The point defect Fe_{i} in WO3 [P2_1/c, #14] was studied in DD-RSH-CAM, where its nearest-neighbour Fe–O distance, charge state +6 equals 2.00 angstrom, its nearest-neighbour Fe–O distance, charge state +3 equals 2.04 angstrom, its nearest-neighbour Fe–O distance, charge state +2 equals 2.06 angstrom and its nearest-neighbour Fe–O distance, charge state +1 equals 2.08 angstrom.
Fe on Si's site in HfSiO4 [I41/amd] was studied in DFT (r2SCAN), where its nearest-neighbour Fe–O distance, charge state +2 equals 1.65 angstrom, its displacement of Fe from the lattice site in charge state +2 equals 0.00 angstrom, its nearest-neighbour Fe–O distance, charge state +1 equals 1.70 angstrom, its displacement of Fe from the lattice site in charge state +1 equals 0.00 angstrom, its nearest-neighbour Fe–O distance, charge state 0 equals 1.75 angstrom and its displacement of Fe from the lattice site in charge state 0 equals 0.00 angstrom.